compound	space group	system	theory	result
Fe6Ga2B	P-62m	(10-10) surface	r2SCAN meta-GGA	adsorption energy of O by r2SCAN -0.76 eV; adsorption energy of N by r2SCAN -0.52 eV; adsorption energy of N less that of O by r2SCAN 0.241 eV
Ti2AlGe3(110) surface	Amm2, No. 38	-	r2SCAN meta-GGA	work function 4.26 eV
Sb7(AsF6)F34	P-1, No. 2	-	rev-vdW-DF2	theoretical band gap 3.72 eV
Bi2MgO6	P42/mnm	-	r²SCANh	volume 12.5 Å³/atom
Ta5Se2	I4/mmm, No. 139	-	optB86b-vdW	net magnetic moment 0.00 μB/atom
Hf2TcGa2	P4/mbm	(201) surface	r2SCAN meta-GGA	surface energy 2.08 J/m2
Li2SiS3	Cmc21	-	HSE06 hybrid DFT	theoretical least direct gap 4.35 eV
Mg32Rh31InSi32	Cm, No. 8	-	r2SCAN meta-GGA	volume 15.4 Å³/atom
Mg5Tc2	I4/mmm, No. 139	-	r2SCAN meta-GGA	formation energy 0.01 eV/atom
LaGe3	R-3m, No. 166	-	r²SCAN+rVV10	elongation of the equilibrium shape 1; flatness of the equilibrium shape 1.17; share of the equilibrium shape on its main form of face 27 %; mean surface energy of the equilibrium shape 0.795 J/m²; formation energy of a 5 nm particle -0.370 eV per atom; sphericity of the equilibrium shape 0.95
B33 ZrAl(010) surface	-	slab: large	learned potential, on a structure that it relaxed and DFT didn't	adsorption energy of CO by a learned potential, on a structure that it relaxed and DFT didn't -2.98 eV
Cu9Au5(710) surface	C2/m, No. 12	-	r2SCAN meta-GGA	work function 4.93 eV
ZrRuSi	P-62m	(10-11) surface	r2SCAN meta-GGA	surface energy 2.39 J/m2
Sr4PI5(100) surface	C2/m, No. 12	-	r2SCAN meta-GGA	surface energy 0.10 J/m2
La2Zn5Pb	Cmcm, No. 63	-	r2SCAN meta-GGA	formation energy -0.47 eV/atom
Tl3(CO3)F	P63/m, No. 176	-	HSE06 hybrid DFT	theoretical band gap 3.47 eV